Calculated properties

* hydroxylated α-cristobalite SiO2(101) (single silanols, 4.9 OH/nm²), band of the Si-O stretch of OH bonded to Si (mixed with the bend of OH bonded to Si; motion of the slab's own bonds; 5 modes per cell) at the reacting site before the step O-H* + Hf(OEt)4 → O-Hf(OEt)3* + EtOH, computational cell 1.6 nm² in area: rev-vdW-DF2 mean length of the stretching bonds 1.644 Å